Simulation summary

| formula | space group | system | theory | remark | result |
|---|---|---|---|---|---|
| monoclinic RuBi2O6 | C2/m | tellurium-on-bismuth substitution (8-fold site), substitution level 1/8 | SOGGA | - | near-Fermi-level density of states (DOS, window half-width ≈ 0.4 eV) 0.362 states/eV per atom |
| famatinite Cu3SbS4 | I-42m | nitrogen-on-sulfur substitution, x_N = 25% | hybrid DFT (HSE06) | - | near-Fermi-level density of states (DOS, window half-width ≈ 0.4 eV) 0.416 states/eV per atom |
| rhombohedral Zr2VFe3 | R-3m | copper-on-iron substitution, substitution level 1/12 | DFT (r2SCAN) | doubtful | near-Fermi-level density of states (DOS, window half-width ≈ 0.4 eV) 0.854 states/eV per atom; spin polarization around the Fermi energy -1.94 %; total magnetization of the cell 9.995 μ_B; largest on-site spin moment 1.960 μ_B |
| tetragonal MgTiRh4Zn2 | P4/mmm | neutral rhodium antisite on the magnesium site, supercell size: 32 atoms | r2SCAN+SOC | - | near-Fermi-level density of states (DOS, window half-width ≈ 0.4 eV) 0.491 states/eV per atom |
| orthorhombic WMoTe4 | Pmn2_1 | - | rev-vdW-DF2 | - | near-Fermi-level density of states (DOS, window half-width ≈ 0.4 eV) 0.318 states/eV per atom |
| monoclinic Zr3Nb4N7 | Cm | neutral vacancy on the nitrogen sublattice (site 7 of 7), supercell size: 42 atoms | r2SCAN+D3(BJ)-ATM | - | near-Fermi-level density of states (DOS, window half-width ≈ 0.4 eV) 0.305 states/eV per atom |
| trigonal LiYbCu2P2 | P-3m1 | neutral phosphorus antisite on the copper site, supercell size: 24 atoms | DFT (r2SCAN) | doubtful | near-Fermi-level density of states (DOS, window half-width ≈ 0.4 eV) 1.489 states/eV per atom |
| orthorhombic ZrMo2ReS8 | Pmm2 | - | vdW-DF-cx | - | near-Fermi-level density of states (DOS, window half-width ≈ 0.4 eV) 0.429 states/eV per atom |
| Y2CdGe2 | P4/mbm | Zn substituting for Cd, 1 in 6 | hybrid DFT (HSE06) | - | near-Fermi-level density of states (DOS, window half-width ≈ 0.4 eV) 0.235 states/eV per atom |
| CdI2-type vanadium ditelluride | - | - | HSE06+D3(BJ) | - | near-Fermi-level density of states (DOS, window half-width ≈ 0.4 eV) 0.384 states/eV per atom; spin polarization around the Fermi energy 43.93 %; largest on-site spin moment 1.837 μ_B |
| tetragonal UFe2P2 | P4/nmm | manganese-on-iron substitution (4-fold site), x_Mn = 25% | DFT-PBEsol | doubtful: the average over energy may be far from the value at the Fermi level itself, and can even change the other way | near-Fermi-level density of states (DOS, window half-width ≈ 0.4 eV) 1.080 states/eV per atom |
| tetragonal Hf2TiNi | P4/mmm | niobium-on-hafnium substitution, substitution level 1/16 | OFR2 | - | near-Fermi-level density of states (DOS, window half-width ≈ 0.4 eV) 1.041 states/eV per atom |
| trigonal Hf3ZrBi2P2 | P3m1 | antimony-on-bismuth substitution (next to 6 Hf), x_Sb = 25% | hybrid DFT (HSE06) | - | near-Fermi-level density of states (DOS, window half-width ≈ 0.4 eV) 0.241 states/eV per atom |
| monoclinic W2V2S2Te5Se | Cm | - | HSE06+D3(BJ) | - | near-Fermi-level density of states (DOS, window half-width ≈ 0.4 eV) 0.338 states/eV per atom |
| tetragonal Ti2SiAs3 | P-4m2 | neutral vacancy on the silicon sublattice, supercell size: 24 atoms | DFT (r2SCAN) | - | near-Fermi-level density of states (DOS, window half-width ≈ 0.4 eV) 0.338 states/eV per atom |
| cubic Mo6PtGa | Pm-3 | neutral gallium antisite on the molybdenum site, supercell size: 32 atoms | hybrid DFT (HSE06) | - | near-Fermi-level density of states (DOS, window half-width ≈ 0.4 eV) 0.518 states/eV per atom |
| Ba8Pt3S | R-3m | - | HSEsol | - | near-Fermi-level density of states (DOS, window half-width ≈ 0.4 eV) 0.594 states/eV per atom; GH 6.72 GPa; Hill-averaged Young's modulus 17.72 GPa; stiffness matrix element C11 35.69 GPa; stiffness matrix element C12 12.94 GPa; stiffness matrix element C13 8.35 GPa |
| Ta5Al3 | Fmmm | Hf substituting for Ta (14-fold site), 1 in 20 | MS0 | - | near-Fermi-level density of states (DOS, window half-width ≈ 0.4 eV) 0.523 states/eV per atom |
| tetragonal TaCuZn2 | P4mm | - | DFT (r2SCAN) | - | near-Fermi-level density of states (DOS, window half-width ≈ 0.4 eV) 0.383 states/eV per atom |
| Ca3CoIn3Sn2 | P-62m | Mg substituting for Sn, 1 in 6 | DFT (r2SCAN) | - | near-Fermi-level density of states (DOS, window half-width ≈ 0.4 eV) 0.542 states/eV per atom |
| orthorhombic Sr4Zn3Ga | Pmm2 | neutral vacancy on the zinc sublattice (site 1 of 3), supercell size: 32 atoms | BEEF-vdW | - | near-Fermi-level density of states (DOS, window half-width ≈ 0.4 eV) 0.830 states/eV per atom |
| Ga4N2AsSb | P-4m2 | - | r2SCAN+SOC | doubtful | near-Fermi-level density of states (DOS, window half-width ≈ 0.4 eV) 0.170 states/eV per atom |
| triclinic Sc8CuC4 | P-1 | magnesium-on-scandium substitution (site 1 of 2), substitution level 1/16 | DFT (r2SCAN) | - | near-Fermi-level density of states (DOS, window half-width ≈ 0.4 eV) 0.636 states/eV per atom |
| orthorhombic Ta3MoSi2 | Fmm2 | neutral silicon antisite on the molybdenum site, supercell size: 36 atoms | hybrid DFT (HSE06) | - | near-Fermi-level density of states (DOS, window half-width ≈ 0.4 eV) 0.494 states/eV per atom |